beta-Ga2O3 (C2/m), Cr on Ga's site, charge +1, spin 1, on the Ga site with 6 O at a mean 2.00 Å, about Cs symmetry, nucleus: Ga with 4 O at 1.83 to 1.89 Å, 3.44 Å from the atom with the most spin, mean of 2 alike; DD-PBE0 on HSE06 geometries; ⁶⁹Ga nuclear quadrupole coupling eQV_zz/h: 19.3 MHz; net unpaired spin inside the atomic Voronoi polyhedron: 0.001 electrons
wurtzite GaN (No. 186), Si$_{Ga}$-V$_{Ga}$ associate, charge +1, spin 3/2, about C1 symmetry, nucleus: Ga with 4 N at 1.93 to 1.94 Å, 1.93 Å from the atom with the most spin; r2SCAN on HSE06 geometries (remark: a state with opposed spins is lower; the ground state is unsure); ⁶⁹Ga nuclear quadrupole coupling eQV_zz/h: 9.70 MHz; net unpaired spin inside the atomic Voronoi polyhedron: -0.005 electrons
InGaZnO$_{4}$ (No. 10), Li$_{Zn}$-N$_{O}$ associate, Ga and Zn ordered in rows, charge +3, spin 1/2, on the O site with 2 Ga and 2 Zn at a mean 1.99 Å, about C1 symmetry, nucleus: Ga with 5 O at 1.86 to 2.12 Å, 3.25 Å from the atom with the most spin; PBEsol on HSE06 geometries; ⁶⁹Ga nuclear quadrupole coupling eQV_zz/h: 40.3 MHz; net unpaired spin inside the atomic Voronoi polyhedron: 0.008 electrons